We ran r2SCAN+U and HSE06 on HfVO$_{4}$ (C2/m) and found that its static dielectric constant is 14.1.
We ran r2SCAN and r2SCAN+rVV10 on SrGeSe$_{2}$ (Pmc2$_{1}$) and found that its static dielectric constant is 22.4.
When K$_{2}$C$_{2}$O$_{4}$·H$_{2}$O (C2/c) is calculated with DFT (r2SCAN), the static dielectric constant is 5.2.
We ran PBEsol+U on Cu$_{3}$GeO$_{4}$ (Pmn2$_{1}$) and found that its static dielectric constant is 14.5.
When CaHPO4 (P1) is calculated with DFT (r2SCAN), the static dielectric constant is 8.2.
We ran DFT (r2SCAN) on La$_{2}$SeF$_{4}$ (R$\bar{3}$m) and found that its static dielectric constant is 15.8.
When perovskite DyGaO$_{3}$ is calculated with DFT (r2SCAN), the static dielectric constant is 18.5.
We ran r2SCAN+U and HSE06 on Ba$_{3}$Mo$_{2}$O$_{8}$ (C2) and found that its static dielectric constant is 19.6.
We ran r2SCAN and r2SCAN+rVV10 on CdS (R3m) and found that its static dielectric constant is 8.8. As measured, CdS (P63mc) has a static permittivity of 9.02 (300 K, for shear acoustic mode).
We ran DFT (r2SCAN) on KSmHP$_{3}$O$_{10}$ (P$\bar{1}$) and found that its static dielectric constant is 7.0.
When MnIn$_{3}$O$_{6}$ (R$\bar{3}$) is calculated with r2SCAN+U and HSE06, the static dielectric constant is 12.4.
We ran r2SCAN and r2SCAN+rVV10 on Ca$_{3}$AsCl$_{3}$ (Pm$\bar{3}$m) and found that its static dielectric constant is 9.3.
When kesterite Cu$_{2}$ZnSnS$_{4}$ is calculated with DFT (r2SCAN), the static dielectric constant is 11.8.
We ran DFT (r2SCAN) on GaAl$_{3}$P$_{4}$ (P$\bar{4}$3m) and found that its static dielectric constant is 10.0.
When K3BP2 (C2/c) is calculated with r2SCAN and r2SCAN+rVV10, the static dielectric constant is 8.1.
When AgGaSnSe4 (I-4) is calculated with r2SCAN and r2SCAN+rVV10, the static dielectric constant is 10.5.
When Ce(AsO$_{4}$)F (Pnma) is calculated with DFT (r2SCAN), the static dielectric constant is 16.7.
When FeGaSbO$_{6}$ (C2/c) is calculated with r2SCAN+U and HSE06, the static dielectric constant is 29.1.
When SrMgAsF (P4/nmm) is calculated with DFT (r2SCAN), the static dielectric constant is 14.1.
When Hg$_{2}$O(NO$_{3}$) (P2$_{1}$/c) is calculated with r2SCAN and r2SCAN+rVV10, the static dielectric constant is 9.8.
We ran DFT (r2SCAN) on MgSe2O7 (P-1) and found that its static dielectric constant is 5.1.
We ran r2SCAN and r2SCAN+rVV10 on RbErZnTe$_{3}$ (Cmcm) and found that its static dielectric constant is 11.7.
When Sr$_{3}$Cu$_{2}$Sc$_{2}$O$_{5}$S$_{2}$ (I4/mmm) is calculated with DFT (r2SCAN), the static dielectric constant is 45.8.
When Ga$_{2}$Te$_{3}$ (Imm2) is calculated with r2SCAN and r2SCAN+rVV10, the static dielectric constant is 12.4.
When Na$_{2}$Ti$_{3}$O$_{7}$ (P2$_{1}$/m) is calculated with DFT (r2SCAN), the static dielectric constant is 25.8.
We ran DFT (r2SCAN) on LaP5 (P21/m) and found that its static dielectric constant is 16.1.
When Ta2O5 (Pmmn) is calculated with DFT (r2SCAN), the static dielectric constant is 39.1. When Ta2O5 (phase not stated) is measured, the static permittivity is 26 (approximate).
We ran r2SCAN+U and HSE06 on MnGe(BO$_{3}$)$_{2}$ (R$\bar{3}$) and found that its static dielectric constant is 9.4.
We ran r2SCAN+U and HSE06 on BaMoOF$_{4}$ (Pbcm) and found that its static dielectric constant is 12.0.
When monoclinic CoV$_{2}$O$_{6}$ is calculated with PBEsol+U, the static dielectric constant is 17.0.
We ran r2SCAN+U and PBEsol+U on quadruple perovskite ErCu₃Fe₄O₁₂ and found that its static dielectric constant is 64.3.
When K$_{3}$GeSe$_{3}$ (C2/m) is calculated with r2SCAN and r2SCAN+rVV10, the static dielectric constant is 7.9.